Simulation summary

Y5AlP6 [P-6m2] by PET-MAD-S 1.6+D3(BJ) (machine-learned potential) (remark: without LO-TO splitting) -> highest zone-center phonon 383 cm-1
B2 YRh, uniaxial strain ∥ [001]: -1.5% by DFT (LDA) (remark: without LO-TO splitting) -> highest zone-center phonon 152 cm-1